{"compound": "BiGaGe2S5", "space_group": "P3m1", "method": "LDA", "remark": "doubtful: it relaxed to a cell whose proportions differ from the given one's by over 8%", "formation energy [eV/atom]": -0.4}
{"compound": "ordered GdGe0.5Si0.5", "space_group": "Amm2", "method": "PET-OMat-S (machine-learned potential)", "formation energy [eV/atom]": -0.8}
{"compound": "TaSbO5", "space_group": "I4mm", "method": "LDA", "remark": "doubtful: it includes the strain energy of another functional's geometry", "formation energy [eV/atom]": -2.1}
{"compound": "ScAl3N4", "space_group": "P-43m", "method": "SevenNet-l3i5 (machine-learned potential)", "formation energy [eV/atom]": -1.4}
{"compound": "TaTiGeSi3", "space_group": "C2", "method": "revPBE", "remark": "doubtful: it includes the strain energy of another functional's geometry", "formation energy [eV/atom]": -0.4}
{"compound": "AlCd4Sr5", "space_group": "P4/mmm", "method": "PBE+rVV10L", "formation energy [eV/atom]": -0.3}
{"compound": "vacancy-ordered double perovskite rubidium hexachlorostannate", "method": "GGA-PBEsol", "formation energy [eV/atom]": -1.6, "measured": "formation enthalpy -1529 kJ/mol (single crystal, 298 K)"}
{"compound": "GeH2O4Pb", "space_group": "I-42d", "method": "r²SCAN", "formation energy [eV/atom]": -1.4}
{"compound": "InP2Ti", "space_group": "P4/mmm", "method": "rVV10", "formation energy [eV/atom]": -0.3}
{"compound": "tetragonal strontium carbide", "space_group": "I4/mmm", "method": "LDA", "remark": "doubtful: it includes the strain energy of another functional's geometry", "formation energy [eV/atom]": 0.1, "measured": "formation enthalpy -18 kcal/mol, or -0.26 eV/atom (298 K)"}
{"compound": "Al2Mn3Ta3", "space_group": "R3m", "method": "GGA-PBE", "remark": "doubtful", "formation energy [eV/atom]": -0.1}
{"compound": "ordered Zn0.25Hg0.75Se", "space_group": "P-43m", "method": "GGA-PBE", "formation energy [eV/atom]": -0.3}
{"compound": "AsInPt6", "space_group": "P4/mmm", "method": "TPSS", "remark": "doubtful: it includes the strain energy of another functional's geometry", "formation energy [eV/atom]": -0.2}
{"compound": "AlCuTi2", "space_group": "P3m1", "method": "SevenNet-0 (machine-learned potential)", "formation energy [eV/atom]": -0.1}
{"compound": "LaScTa2O8", "space_group": "P2", "method": "GGA-PBE", "remark": "doubtful: it includes the strain energy of another functional's geometry", "formation energy [eV/atom]": -3.1}
{"compound": "Cl6CrMnTl2", "space_group": "P4/mmm", "method": "GGA-PBE", "formation energy [eV/atom]": -1.0}